Formula  Space group  Case  Method  Remark  Result
Ga5AlP5Sb  Pmm2  neutral Ga vacancy (site 2 of 5), 24-atom cell  AM05  doubtful  net spin magnetic moment per cell 0.183 μ_B; maximum atom-resolved spin moment 0.040 μ_B
Cd2SSe  I212121, #24  antimony substituting for sulfur (site 1 of 2), substituted fraction x = 1/8  r²SCAN+rVV10  -  theoretical HOMO-LUMO gap 0.000 eV
(001) Ba4InO surface  I41/a, #88  13.5-Å-thick slab  r²SCAN  -  average DOS within approximately ±0.2 eV of the Fermi level 1.039 states/eV per atom
(11-20) Mo3MnGa2C2 surface  P3m1, #156  7.5-Å-thick slab  SOGGA  -  average DOS within approximately ±0.2 eV of the Fermi level 0.834 states/eV per atom; spin polarization near the Fermi level 3.91 %; maximum atom-resolved spin moment 2.218 μ_B
Ir7Zn  Fm-3m  neutral Ir vacancy (next to 10 Ir and 2 Zn), 32-atom cell, Zn-rich  r²SCAN-L  doubtful: it includes the strain energy of another functional's geometry  ΔEf 1.39 eV
NbIr  P4/mmm, #123  sodium substituting for iridium, substituted fraction x = 1/16  HSE03  -  average DOS within approximately ±0.4 eV of the Fermi level 0.615 states/eV per atom
Cd4Zn4Se7Te  P3m1, #156  neutral vacant selenium site (site 6 of 7), 48-atom simulation cell  HSE06  -  theoretical largest gap near EF 0.857 eV; theoretical HOMO-LUMO gap 0.857 eV
Ti5Cu3  P4/mmm, #123  -  HSE12  -  average DOS within approximately ±0.4 eV of the Fermi level 0.477 states/eV per atom
CuCNS  P63mc, #186  hafnium substituting for copper, substituted fraction x = 1/8  PBEsol+SOC  -  net spin magnetic moment per cell 2.986 μ_B; maximum atom-resolved spin moment 1.109 μ_B; magnitude of the largest atomic orbital magnetic moment 0.197 μ_B
K2MnH6  Fm-3m  -  r²SCAN  -  bulk modulus B 17 GPa
MnZnFe4O8  F-43m, #216  neutral antisite manganese on the iron sublattice, 28-atom simulation cell  HSE06  -  average DOS within approximately ±0.4 eV of the Fermi level 0.000 states/eV per atom; net spin magnetic moment per cell 21 μ_B; maximum atom-resolved spin moment 4.052 μ_B
Bi3SbSTe5  Cm, #8  neutral vacant tellurium site (site 5 of 5), supercell size: 30 atoms, reference: pure elements  PBEsol+D3(BJ)  doubtful: it includes the strain energy of another functional's geometry  ΔEf 2.28 eV